the gas-phase dissociation ZnCl2(SMe2)⁺ (in loosely held pieces) → ZnCl(SMe2)⁺ + Cl was studied in ωB97M-V//ωB97X-D3(BJ) (remark: not checked against measurements), where its dissociation energy at 0 K equals 1.60 eV.

The C-vacancy pair (C_Si–Va_Si) in diamond cubic Si (charge +1, spin 1/2, about C3v symmetry, nucleus: Si with 4 Si at 2.35 to 2.36 Å, 5.55 Å from the atom with the most spin, mean of 3 alike) was studied in DD-PBE0 on HSE06 geometries (remark: sensitive to the k-mesh), where its spin density integrated over the atom's Voronoi cell equals 0.013 electrons.

Within ωB97M-V//ωB97X-D3(BJ), the GeH(GeH3)⁻ + H dissociation channel of electron attachment to an isolated GeH2(GeH3) molecule (remark: not checked against measurements) is found to have an Eth (thermochemical, 0 K) of 0.88 eV.

Within LC-ωPBE-D3(BJ)/SMD//B3LYP-D4, the wet-etch step in which aqueous H2O2 breaks the Al-O bond of the Al2O3 cluster model Al(OH)2(H2O)-OAl(OH)2(H2O) while keeping its own O-O bond (3 additional explicit water molecules, 1 M etchant, pathway in which the metal first binds the incoming group) (remark: this method missed its lab check; includes the metal's uptake of water; the metal may hold too few waters; forms with a further bridge, which can be much lower, were left out) is found to have a reactant-complex free energy at 25 °C, referenced to the free reactants of -2.5 kJ mol⁻¹, a Gibbs free energy of the first transition state (Al-O bond formation) relative to the separated reactants at 25 °C of 2.4 kJ mol⁻¹, a G_rel of the 1st intermediate (intact bond, new metal-bound group other than H2O, T = 25 °C, referenced to separated reactants) of -1.7 kJ mol⁻¹, a Gibbs free energy of the second transition state (H transfer) relative to the separated reactants at 25 °C of 20.2 kJ mol⁻¹, a second-intermediate free energy referenced to the free reactants (bond not yet broken, entering group other than water bonded to the metal, 25 °C) of 10.0 kJ mol⁻¹ and a Gibbs free energy of TS3 (Al-O bond cleavage) relative to the separated reactants at 25 °C of 52.8 kJ mol⁻¹.